Calculated properties

indium zinc oxide (amorphous, 1 In per 5 Zn), O atom (bonded to 2 In and 2 Zn; 3.04 Å from the defect) at an O vacancy (charge 0; the missing O was bonded to 4 Zn; nearest metals Zn at 1.6 Å, Zn at 1.8 Å, Zn at 1.8 Å, Zn at 2.2 Å and Zn at 2.7 Å)
functional: r²SCAN
remark: not checked against measurements; a learned potential made the glass; it may ionize in a larger cell; with the core hole its sign may differ
initial-state O 1s binding-energy shift (relative to its element's mean in the defect-free film): 0.13 eV
initial-state O 1s binding-energy shift (relative to the same atom without the defect): 0.22 eV

amorphous indium gallium zinc oxide with an atomic ratio of In:Ga:Zn = 2:1:2, O atom (bonded to 3 In and 1 Zn; 3.41 Å from the defect) at interstitial H (charge +1; as a hydroxyl; nearest metals Zn at 2.5 Å, Zn at 2.5 Å, Ga at 2.5 Å, In at 2.7 Å and In at 3.2 Å)
functional: r²SCAN
remark: not checked against measurements; a learned potential made the glass; without the cell's charged background, about 0.2 eV higher per unit of positive charge; with the core hole its sign may differ
initial-state O 1s binding-energy shift (relative to its element's mean in the defect-free film): 0.21 eV
initial-state O 1s binding-energy shift (relative to the same atom without the defect): 0.31 eV

amorphous InGaZnO$_4$ (a-InGaZnO$_4$), O atom (bonded to 1 In and 3 Zn; 2.79 Å from the defect) at an O vacancy holding two H (charge 0; as one H on metal and a hydroxyl; the missing O was bonded to 3 In; nearest metals In at 2.0 Å, In at 2.2 Å, In at 2.3 Å, Zn at 3.0 Å and In at 3.2 Å)
functional: r²SCAN
remark: not checked against measurements; a learned potential made the glass; includes a lasting rearrangement of the glass; with the core hole its sign may differ
initial-state O 1s binding-energy shift (relative to its element's mean in the defect-free film): 0.32 eV
initial-state O 1s binding-energy shift (relative to the same atom without the defect): 0.12 eV

amorphous indium gallium zinc oxide with an atomic ratio of In:Ga:Zn = 1:1:4, O atom (bonded to 2 In and 2 Zn; 2.93 Å from the defect) at interstitial H (charge +1; as a hydroxyl; nearest metals Zn at 2.4 Å, In at 2.5 Å, Zn at 2.5 Å, In at 2.6 Å and Zn at 2.7 Å)
functional: r²SCAN
remark: not checked against measurements; a learned potential made the glass; includes a lasting rearrangement of the glass; without the cell's charged background, about 0.2 eV higher per unit of positive charge; with the core hole its sign may differ
initial-state O 1s binding-energy shift (relative to its element's mean in the defect-free film): -0.24 eV
initial-state O 1s binding-energy shift (relative to the same atom without the defect): -0.02 eV

indium zinc oxide (amorphous, 1 In per 3 Zn), O atom (bonded to 1 In and 3 Zn; 3.63 Å from the defect) at interstitial H (charge +1; as a hydroxyl; nearest metals Zn at 2.2 Å, Zn at 2.5 Å, In at 2.7 Å, In at 2.8 Å and Zn at 2.8 Å)
functional: r²SCAN
remark: not checked against measurements; a learned potential made the glass; without the cell's charged background, about 0.2 eV higher per unit of positive charge; with the core hole its sign may differ
initial-state O 1s binding-energy shift (relative to its element's mean in the defect-free film): 0.00 eV
initial-state O 1s binding-energy shift (relative to the same atom without the defect): 0.42 eV

indium gallium oxide (amorphous, 3 In per 1 Ga), O atom (bonded to 2 In and 2 Ga; to 1 In and 2 Ga without the defect; 3.89 Å from the defect) at interstitial H (charge +1; as a hydroxyl; nearest metals Ga at 2.5 Å, In at 2.5 Å, Ga at 2.7 Å, In at 2.7 Å and Ga at 3.0 Å)
functional: r²SCAN
remark: not checked against measurements; a learned potential made the glass; includes a lasting rearrangement of the glass; without the cell's charged background, about 0.2 eV higher per unit of positive charge; with the core hole its sign may differ
initial-state O 1s binding-energy shift (relative to its element's mean in the defect-free film): 0.12 eV
initial-state O 1s binding-energy shift (relative to the same atom without the defect): -0.16 eV

amorphous indium gallium zinc oxide with an atomic ratio of In:Ga:Zn = 10:1:1, O atom (bonded to 4 In; 2.66 Å from the defect) (the higher in shift of 2 such) at an O vacancy with one H 3.1 Å away (charge -1; as H on metal; the missing O was bonded to 4 In; the metals nearest to the vacant site are In at 1.7 Å, In at 1.9 Å, In at 2.2 Å, In at 3.1 Å and In at 3.7 Å)
functional: r²SCAN
remark: not checked against measurements; a learned potential made the glass; it may ionize in a larger cell; metals trap two of the electrons, and in HSE06 such forms are almost never as stable as charge +1; without the cell's charged background, about 0.2 eV higher per unit of positive charge; with the core hole its sign may differ
initial-state O 1s binding-energy shift (relative to its element's mean in the defect-free film): 0.34 eV
initial-state O 1s binding-energy shift (relative to the same atom without the defect): -0.18 eV

amorphous In-Ga oxide (In:Ga = 1:5), O atom (bonded to 1 In and 2 Ga; 2.60 Å from the defect) at an O vacancy (charge 0; the missing O was bonded to 3 Ga; nearest metals Ga at 1.5 Å, Ga at 1.5 Å, Ga at 3.4 Å, Ga at 3.7 Å and Ga at 3.7 Å)
functional: r²SCAN
remark: not checked against measurements; a learned potential made the glass; includes a lasting rearrangement of the glass; with the core hole its sign may differ
initial-state O 1s binding-energy shift (relative to its element's mean in the defect-free film): -0.47 eV
initial-state O 1s binding-energy shift (relative to the same atom without the defect): -0.46 eV

indium zinc oxide (amorphous, 2 In per 1 Zn), O atom (bonded to 2 In and 2 Zn; 3.78 Å from the defect) at an O vacancy (charge +2; the missing O was bonded to 3 In and 1 Zn; nearest metals Zn at 2.1 Å, In at 2.4 Å, In at 2.5 Å, In at 3.0 Å and Zn at 3.7 Å)
functional: r²SCAN
remark: not checked against measurements; a learned potential made the glass; includes a lasting rearrangement of the glass; without the cell's charged background, about 0.2 eV higher per unit of positive charge; with the core hole its sign may differ
initial-state O 1s binding-energy shift (relative to its element's mean in the defect-free film): 0.01 eV
initial-state O 1s binding-energy shift (relative to the same atom without the defect): -0.01 eV

indium zinc oxide (amorphous, 1 In per 2 Zn), O atom (bonded to 2 In and 2 Zn; 3.66 Å from the defect) at an O vacancy (charge 0; the missing O was bonded to 2 In and 1 Zn; nearest metals In at 1.6 Å, Zn at 1.6 Å, In at 2.1 Å, Zn at 2.9 Å and Zn at 3.2 Å)
functional: r²SCAN
remark: not checked against measurements; a learned potential made the glass; with the core hole its sign may differ
initial-state O 1s binding-energy shift (relative to its element's mean in the defect-free film): -0.47 eV
initial-state O 1s binding-energy shift (relative to the same atom without the defect): -0.02 eV

gallium zinc oxide (amorphous, 1 Ga per 5 Zn), O atom (bonded to 1 Ga and 2 Zn; 2.91 Å from the defect) at an O vacancy holding one H (charge +1; as H on metal; the missing O was bonded to 1 Ga and 2 Zn; nearest metals Ga at 1.8 Å, Zn at 1.9 Å, Zn at 2.4 Å, Zn at 3.3 Å and Zn at 3.6 Å)
functional: r²SCAN
remark: not checked against measurements; a learned potential made the glass; without the cell's charged background, about 0.2 eV higher per unit of positive charge; with the core hole its sign may differ
initial-state O 1s binding-energy shift (relative to its element's mean in the defect-free film): 0.15 eV
initial-state O 1s binding-energy shift (relative to the same atom without the defect): 0.29 eV

amorphous indium gallium zinc oxide with an atomic ratio of In:Ga:Zn = 2:3:1, O atom (bonded to 3 In and 1 Zn; 2.74 Å from the defect) at an O vacancy (charge 0; the missing O was bonded to 2 In, 1 Ga and 1 Zn; nearest metals Zn at 1.6 Å, Ga at 1.7 Å, In at 2.4 Å, In at 2.6 Å and In at 3.5 Å)
functional: r²SCAN
remark: not checked against measurements; a learned potential made the glass; with the core hole its sign may differ
initial-state O 1s binding-energy shift (relative to its element's mean in the defect-free film): 0.34 eV
initial-state O 1s binding-energy shift (relative to the same atom without the defect): 0.24 eV

amorphous In$_2$O$_3$ (a-In$_2$O$_3$), O atom (bonded to 4 In; to 3 In without the defect; 2.81 Å from the defect) at two interstitial H from a split H2 (charge 0; as one H on metal and a hydroxyl; the metals nearest to either H are In at 1.7 Å, In at 2.7 Å, In at 2.8 Å, In at 2.9 Å and In at 3.2 Å)
functional: r²SCAN
remark: not checked against measurements; a learned potential made the glass; includes a lasting rearrangement of the glass; with the core hole its sign may differ
initial-state O 1s binding-energy shift (relative to its element's mean in the defect-free film): -0.04 eV
initial-state O 1s binding-energy shift (relative to the same atom without the defect): 0.07 eV

amorphous indium gallium zinc oxide with an atomic ratio of In:Ga:Zn = 1:4:1, O atom (bonded to 2 In and 2 Ga; 3.48 Å from the defect) at interstitial H (charge -1; as a hydroxyl; nearest metals Ga at 2.3 Å, Ga at 2.5 Å, Ga at 2.5 Å, Ga at 2.9 Å and In at 3.3 Å)
functional: r²SCAN
remark: not checked against measurements; a learned potential made the glass; metals trap two of the electrons, and in HSE06 such forms are almost never as stable as charge +1; includes a lasting rearrangement of the glass; without the cell's charged background, about 0.2 eV higher per unit of positive charge; with the core hole its sign may differ
initial-state O 1s binding-energy shift (relative to its element's mean in the defect-free film): 0.82 eV
initial-state O 1s binding-energy shift (relative to the same atom without the defect): 0.18 eV

amorphous indium gallium zinc oxide with an atomic ratio of In:Ga:Zn = 1:2:1, O atom (bonded to 1 In, 1 Ga and 1 Zn; 3.20 Å from the defect) at interstitial H (charge -1; as a hydroxyl; nearest metals Zn at 2.2 Å, Ga at 2.2 Å, In at 2.7 Å, Zn at 2.8 Å and Ga at 3.1 Å)
functional: r²SCAN
remark: not checked against measurements; a learned potential made the glass; metals trap two of the electrons, and in HSE06 such forms are almost never as stable as charge +1; without the cell's charged background, about 0.2 eV higher per unit of positive charge; with the core hole its sign may differ
initial-state O 1s binding-energy shift (relative to its element's mean in the defect-free film): -0.54 eV
initial-state O 1s binding-energy shift (relative to the same atom without the defect): 0.06 eV

amorphous Ga$_2$O$_3$ (a-Ga$_2$O$_3$), O atom (bonded to 3 Ga; 3.09 Å from the defect) at an O vacancy with one H 2.5 Å away (charge -1; as H on metal; the missing O was bonded to 3 Ga; the metals nearest to the vacant site are Ga at 1.1 Å, Ga at 1.6 Å, Ga at 2.5 Å, Ga at 3.1 Å and Ga at 3.4 Å)
functional: r²SCAN
remark: not checked against measurements; a learned potential made the glass; metals trap two of the electrons; without the cell's charged background, about 0.2 eV higher per unit of positive charge; with the core hole its sign may differ
initial-state O 1s binding-energy shift (relative to its element's mean in the defect-free film): 0.39 eV
initial-state O 1s binding-energy shift (relative to the same atom without the defect): 0.26 eV

amorphous In-Ga-Zn oxide (In:Ga:Zn = 5:1:3), O vacancy holding one H (charge +1)
functional: r²SCAN
remark: not checked against measurements; a learned potential made the glass; without the cell's charged background, about 0.2 eV higher per unit of positive charge; with the core hole its sign may differ; some sites aren't minima in HSE06; some sites include a lasting rearrangement of the glass
initial-state O 1s binding-energy shift (averaged over the O within 4 Å of the defect, relative to the same atoms without it, mean over 18 sites): 0.07 eV
initial-state O 1s binding-energy shift (averaged over the O within 4 Å of the defect, relative to the same atoms without it, lowest of 18 sites): -0.11 eV
initial-state O 1s binding-energy shift (averaged over the O within 4 Å of the defect, relative to the same atoms without it, highest of 18 sites): 0.18 eV

amorphous indium gallium zinc oxide with an atomic ratio of In:Ga:Zn = 1:3:2, O atom (neighbours Ga at 1.81 Å (which has 5 O), Zn at 1.87 Å (5 O), Zn at 2.01 Å (4 O); 3.03 Å from the defect) at an O vacancy holding one H (charge +1; as H on metal; the missing O was bonded to 3 Ga; nearest metals Ga at 1.8 Å, Ga at 1.8 Å, Ga at 3.3 Å, Ga at 3.4 Å and Ga at 3.4 Å)
functional: r²SCAN
remark: not checked against measurements; a learned potential made the glass; without the cell's charged background, about 0.2 eV higher per unit of positive charge; with the core hole its sign may differ
initial-state O 1s binding-energy shift (relative to its element's mean in the defect-free film): -0.81 eV
initial-state O 1s binding-energy shift (relative to the same atom without the defect): -0.66 eV

gallium zinc oxide (amorphous, 2 Ga per 1 Zn), O atom (bonded to 3 Ga; 2.77 Å from the defect) at an O vacancy holding one H (charge -1; as H on metal; the missing O was bonded to 3 Ga; nearest metals Ga at 1.5 Å, Ga at 1.7 Å, Ga at 2.1 Å, Zn at 3.6 Å and Ga at 3.6 Å)
functional: r²SCAN
remark: not checked against measurements; a learned potential made the glass; metals trap two of the electrons; without the cell's charged background, about 0.2 eV higher per unit of positive charge; with the core hole its sign may differ
initial-state O 1s binding-energy shift (relative to its element's mean in the defect-free film): 0.31 eV
initial-state O 1s binding-energy shift (relative to the same atom without the defect): -0.23 eV

amorphous In-Ga-Zn oxide (In:Ga:Zn = 1:3:6), O atom (bonded to 1 Ga and 3 Zn; 3.22 Å from the defect) at an O vacancy with one H 2.9 Å away (charge -1; as H on metal; the missing O was bonded to 1 Ga and 3 Zn; the metals nearest to the vacant site are Zn at 1.7 Å, Ga at 1.7 Å, Zn at 1.7 Å, Zn at 2.6 Å and Zn at 2.9 Å)
functional: r²SCAN
remark: not checked against measurements; a learned potential made the glass; metals trap two of the electrons, and in HSE06 such forms are almost never as stable as charge +1; without the cell's charged background, about 0.2 eV higher per unit of positive charge; with the core hole its sign may differ
initial-state O 1s binding-energy shift (relative to its element's mean in the defect-free film): 0.63 eV
initial-state O 1s binding-energy shift (relative to the same atom without the defect): -0.05 eV

amorphous indium gallium zinc oxide with an atomic ratio of In:Ga:Zn = 3:2:1, O atom (bonded to 2 In and 1 Zn; 3.57 Å from the defect) at an O vacancy holding one H (charge -1; as H on metal; the missing O was bonded to 1 In, 2 Ga and 1 Zn; nearest metals Ga at 1.8 Å, Ga at 2.2 Å, In at 2.5 Å, Ga at 3.0 Å and Zn at 3.2 Å)
functional: r²SCAN
remark: not checked against measurements; a learned potential made the glass; it may ionize in a larger cell; metals trap two of the electrons, and in HSE06 such forms are almost never as stable as charge +1; includes a lasting rearrangement of the glass; without the cell's charged background, about 0.2 eV higher per unit of positive charge; with the core hole its sign may differ
initial-state O 1s binding-energy shift (relative to its element's mean in the defect-free film): -0.12 eV
initial-state O 1s binding-energy shift (relative to the same atom without the defect): 0.09 eV

indium gallium oxide (amorphous, 1 In per 2 Ga), O atom (bonded to 2 In and 1 Ga; 3.80 Å from the defect) at interstitial H (charge +1; as a hydroxyl; nearest metals In at 2.5 Å, In at 2.5 Å, In at 2.7 Å, Ga at 2.7 Å and Ga at 2.7 Å)
functional: r²SCAN
remark: not checked against measurements; a learned potential made the glass; without the cell's charged background, about 0.2 eV higher per unit of positive charge; with the core hole its sign may differ
initial-state O 1s binding-energy shift (relative to its element's mean in the defect-free film): -0.47 eV
initial-state O 1s binding-energy shift (relative to the same atom without the defect): 0.07 eV

amorphous Ga-Zn oxide (Ga:Zn = 1:2), O atom (bonded to 1 Ga and 3 Zn; 3.72 Å from the defect) at an O vacancy (charge +2; the missing O was bonded to 1 Ga and 2 Zn; nearest metals Zn at 1.8 Å, Ga at 1.9 Å, Zn at 2.2 Å, Ga at 3.1 Å and Zn at 3.4 Å)
functional: r²SCAN
remark: not checked against measurements; a learned potential made the glass; includes a lasting rearrangement of the glass; without the cell's charged background, about 0.2 eV higher per unit of positive charge; with the core hole its sign may differ
initial-state O 1s binding-energy shift (relative to its element's mean in the defect-free film): -0.10 eV
initial-state O 1s binding-energy shift (relative to the same atom without the defect): -0.10 eV

indium zinc oxide (amorphous, 5 In per 1 Zn), O atom (bonded to 3 In; to 4 In without the defect; 3.08 Å from the defect) at interstitial H (charge -1; as H on metal; nearest metals In at 1.8 Å, In at 2.3 Å, In at 2.4 Å, In at 3.6 Å and In at 3.7 Å)
functional: r²SCAN
remark: not checked against measurements; a learned potential made the glass; usually not the lowest form at this charge; includes a lasting rearrangement of the glass; without the cell's charged background, about 0.2 eV higher per unit of positive charge; with the core hole its sign may differ
initial-state O 1s binding-energy shift (relative to its element's mean in the defect-free film): -0.11 eV
initial-state O 1s binding-energy shift (relative to the same atom without the defect): -0.04 eV